{"formula": "GeSi2N4", "sg": "Pm", "case": "neutral N vacancy (site 1 of 8), 28-atom cell, from the pure elements", "xc": "GGA-PBEsol", "remark": "doubtful", "E_form [eV]": 4.17}
{"formula": "MnO2", "sg": "P42nm", "case": "N substituting for O, 1 in 24", "xc": "GGA-PBE", "remark": "doubtful", "net μ_spin per cell [μ_B]": 1.001}
{"formula": "orthorhombic C1 Ta1 Ti1", "sg": "Imma, No. 74", "case": "vanadium incorporated on the Ti sublattice, 1 in 8", "xc": "GGA-PBEsol", "ΔE_sub [eV]": 0.50}
{"formula": "GeSb2Te4", "sg": "R-3m", "case": "(10-11) surface, 3.7 Å film", "xc": "GGA-PBE", "surface energy σ [J/m^2]": 0.32}
{"formula": "monoclinic As1 O1 Ta1", "sg": "P2₁/c, No. 14", "case": "(010) surface plane, 11.3 Å film", "xc": "r²SCAN", "work function [eV]": 4.58}
{"formula": "Co", "case": "(0001)-oriented film, about 14 Å thick, with Ni for the outermost Co", "xc": "vdW-DF-C09", "magnetic moment [μ_B/atom]": 1.32}
{"formula": "monoclinic Al1 Ga1 In1 Li3 O6", "sg": "Cm, No. 8", "xc": "GGA-PBEsol", "harmonic average of the effective mass of holes over crystal directions [m₀]": 1.206, "formation energy referenced to the C2/m phases of Li₃GaAl₂O₆ and Li₃GaIn₂O₆ [meV/atom]": 21.60}
{"formula": "orthorhombic Ge1 Hf1 O8 Ti2", "sg": "Cmm2, No. 35", "case": "neutral missing O atom (site 2 of 4), 24-atom cell", "xc": "GGA-PBEsol", "computed largest E_g near the Fermi energy [eV]": 1.419, "computed energy gap between occupied and unoccupied states [eV]": 0.000}